DFT results

hexagonal NNb (space group P-6m2, No. 187), nickel impurity atoms dissolved, element-rich limits at μi = μi(pure element) or where a vacancy formation energy reaches zero, other compounds neglected by RPBE on r2SCAN geometries (remark: the same calculation in r2SCAN missed its lab check) -> activation energy for Nb-vacancy-mediated diffusion at equilibrium under Nb-rich conditions, referenced to the most stable site 5.07 eV, activation energy for N-vacancy-mediated diffusion at equilibrium under Nb-rich conditions, referenced to the most stable site 4.83 eV, activation energy for Nb-vacancy-mediated diffusion at equilibrium under N-rich conditions, referenced to the most stable site 3.16 eV, activation energy for N-vacancy-mediated diffusion at equilibrium under N-rich conditions, referenced to the most stable site 10.56 eV
cubic CNb (space group Fm-3m, No. 225), yttrium impurity atoms dissolved, element-rich limits at μi = μi(pure element) or where a vacancy formation energy reaches zero, other compounds neglected by r2SCAN (remark: this method missed its lab check; this route is in doubt) -> activation energy for Nb-vacancy-mediated diffusion at equilibrium under Nb-rich conditions, referenced to the most stable site 7.95 eV, activation energy for Nb-vacancy-mediated diffusion at equilibrium under C-rich conditions, referenced to the most stable site 7.88 eV